Calculated properties

DD-PBE0 on HSE06 geometries predicts that the point defect Fe(Ga) in wurtzite GaN (charge -1, spin 2, about Cs symmetry, nucleus: Ga with 4 N at 1.90 to 1.96 Å, 3.18 Å from the atom with the most spin, mean of 2 alike) has a C_Q(⁶⁹Ga) of -12.8 MHz and a spin-up minus spin-down electron count in the atom's Voronoi cell of 0.007 electrons. r2SCAN on HSE06 geometries predicts that As on O's site in beta-Ga2O3 (space group C2/m) (charge +2, spin 1/2, on the O site with 3 Ga at a mean 1.91 Å, about C1 symmetry, nucleus: Ga with 3 O at 1.80 to 1.84 Å and 1 As at 2.31 Å, 2.31 Å from the atom with the most spin) (remark: this charge is never the stable one) has a C_Q(⁶⁹Ga) of 20.7 MHz and a spin-up minus spin-down electron count in the atom's Voronoi cell of 0.004 electrons. r2SCAN on HSE06 geometries predicts that the (Mg(Zn) + F(i)) complex in InGaZnO4 (space group P2/m) (Ga and Zn ordered in rows, charge 0, spin 1/2, about C1 symmetry, nucleus: Ga with 5 O at 1.88 to 2.12 Å, 3.55 Å from the atom with the most spin) (remark: a lower, rearranged state exists; the sign means little, as η is near 1) has a C_Q(⁶⁹Ga) of -4.99 MHz.